First-principles data

We ran AM05 on Na2TaNbO6 (Imm2) and found that its electron effective mass is 0.46 m0.

When In<sub>4</sub>GaP<sub>3</sub>Sb<sub>2</sub> (R3m) (at 8 GPa) is calculated with DFT-HSE06, the cell volume per atom is 25.2 Å3/atom.

When TaGe (I4<sub>1</sub>md) is calculated with HSE12s, the cell volume per atom is 17.7 Å3/atom.

We ran DFT-PBEsol on CoPdNi<sub>4</sub> (Cmmm) (+0.75% biaxial strain parallel to (001)) and found that its magnetic moment per atom is 0.79 μB/atom.

We ran N12 on InGaAlSb<sub>3</sub> (P3m1) and found that its calculated energy band gap is 0.00 eV.

When SiC<sub>2</sub>N<sub>4</sub> (Pn-3m) (at 4 GPa) is calculated with DFT-PBEsol, the ε<sub>s</sub> is 4.7.

When KClF2 (P63/mmc) is calculated with DFT-r2SCAN, the lowest q = 0 optical phonon frequency ν<sub>opt</sub> (minus sign if imaginary) is -25.67 cm^-1.

When LiNbSeO<sub>6</sub> (R3) is calculated with PET-OMat-S (machine-learned potential), the single-crystal elastic constant C44 is 120.0 GPa, the VRH Poisson's ratio is 0.185, the v<sub>L</sub> (polycrystal) is 7.324 km/s, the S-wave velocity of the polycrystalline material is 4.555 km/s and the Debye temperature Θ<sub>D</sub> from the average sound velocity is 674.7 K.

We ran DFT-HSE06 on IrNiCu<sub>4</sub> (P4/mmm) and found that its enthalpy of formation is 0.15 eV/atom.

We ran MACE-MPA-0 (machine-learned potential) on YTiAl<sub>4</sub> (F-43m) and found that its cell volume per atom is 18.1 Å3/atom.

When SrCaO<sub>2</sub> (R-3m) is calculated with DFT-HSE06, the calculated energy band gap is 4.93 eV.

We ran TM on Hf₂CuB₂ (Cmmm) (remark: doubtful: it includes the strain energy of another functional's geometry) and found that its enthalpy of formation is -0.70 eV/atom.